SevenNet-0 (machine-learned potential) gives N5Ti2Zr3 (space group C2/m) a shear modulus (VRH average) of 113.8 GPa and a polycrystalline Young's modulus (Hill) of 301.4 GPa.